DFT results

CrNi$_2$ (Fmmm, #69) was studied in PBEsol+DMFT, where its highest long-lived on-site d-electron moment in the paramagnetic (PM) phase equals 0.426 μB, its largest equal-time local magnetic moment of any d shell equals 2.090 μB and its quasiparticle mass enhancement equals 1.553.
Cu$_6$MnRh (Fmmm, #69) was studied in PBEsol+DMFT, where its highest long-lived on-site d-electron moment in the paramagnetic (PM) phase equals 3.647 μB and its largest equal-time local magnetic moment of any d shell equals 3.770 μB.
Within PBEsol+DMFT, CuF$_6$Rb (R$\bar{3}$, #148) is found to have a highest long-lived on-site d-electron moment in the paramagnetic (PM) phase of 0.000 μB and a largest equal-time local magnetic moment of any d shell of 1.103 μB.
Within PBEsol+DMFT, S$_4$Se$_2$TiV$_2$ (P3m1, #156) (on the lattice of V2CrS4Se2) is found to have a highest long-lived on-site d-electron moment in the paramagnetic (PM) phase of 0.485 μB, a largest equal-time local magnetic moment of any d shell of 1.816 μB and a quasiparticle mass enhancement of 1.390.